DFT results

PbHg2ZnTe2S2 (space group Pmm2, #25) | r2SCAN | highest Γ-point phonon frequency of the simulation cell 241.4 1/cm